With DFT (r2SCAN), we obtain for Rb2PdH4 (#139) a unit-cell parameter a of 6.075 Å and a length of lattice vector c of 8.072 Å.
With DFT (LDA), we obtain for Pb4CdS5 (I4/m) a calculated smallest direct gap of 0.853 eV.
Calculations on the neutral point defect H(i) in Cd8S3Se3Te2 (#6) (cell size N_atoms = 32) with hybrid DFT (HSE06) yield a calculated largest energy gap near the Fermi level of 1.263 eV and a calculated HOMO-LUMO gap of 0.000 eV.
With SCAN+rVV10, we obtain for the neutral point defect Pb(Se) (site 1 of 3) in Pb5SSe3Te (#8) (30-atom supercell, referenced to the pure elements) (remark: doubtful: it includes the strain energy of another functional's geometry) a formation enthalpy of 2.33 eV.
With PET-OMat-S (machine-learned potential), we obtain for the neutral point defect V(Mg) in NiAs-type MgSe (Se-rich limit, 36-atom supercell) a formation enthalpy of 0.98 eV.
With DFT (PBEsol), we obtain for the (110) surface of Y5CuGa4 (P4/mmm) (9.8 Å film) a near-Fermi-level density of states (DOS, window half-width ≈ 0.2 eV) of 0.638 states/eV per atom.
Calculations on the neutral point defect Na(Zr) in Na2MgZrSe4 (#10) (cell size N_atoms = 32) with BEEF-vdW yield a calculated largest energy gap near the Fermi level of 1.368 eV and a calculated HOMO-LUMO gap of 0.000 eV.
Calculations on VSeSH (#6) with r2SCAN+D3(BJ) yield a V/N of 14.1 Å^3/atom.
Calculations on In4P2AsSb (P3m1) with DFT (PBEsol) (remark: without LO-TO splitting) yield a top zone-centre optical mode of 310 cm-1.
Calculations on a (11-20)-oriented surface of Na2AgAuTe2 (#187) (film thickness 9.3 Å) with DFT (r2SCAN) yield a surface energy σ of 0.28 J/m2.
Calculations on Mg4Pd5Bi4 (#160) with rev-vdW-DF2 yield a near-Fermi-level density of states (DOS, window half-width ≈ 0.4 eV) of 0.347 states/eV per atom.
Calculations on a two-dimensional crystal of ZrSn3S7Se (#6) (2-layer slab) with HSE06+D3 yield an ionization potential of 6.76 eV.